crystal & system & method & remark & restoring force on the departing fragment at 131.11 fs [eV/Å] & restoring force on the departing fragment at 172.74 fs [eV/Å] & restoring force on the departing fragment at 219.7 fs [eV/Å] & restoring force on the departing fragment at 269.36 fs [eV/Å] \\
\hline
rearranged form of bare monoclinic HfO2(001), then modified (O replaced by S: 0.9 per nm²) & recoil ejection of Hf from the surface, kick along the outward normal to the Hf atom, which has 5 Hf-O and 1 Hf-S bonds to the surface and lies 0.88 Å below the highest atom, 1.06 nm² cell at 0 K, one trajectory after a recoil of 15.38 eV, the departing fragment being the kicked atoms with any ligands that hung on them, less any that have broken away & r2SCAN molecular dynamics & may be off, as the trajectory didn't conserve energy well & 0.37 & 0.48 & 0.38 & -0.87 \\